NbCu (P6₃/mmc, #194), (101̄0) facet, 10.3 Å film; PET-OMat-S (machine-learned potential); E_surf: 1.09 J/m2
Sr2N (R-3m), (11-20) surface, 3.9 Å film; PBE; E_surf: 0.38 J/m2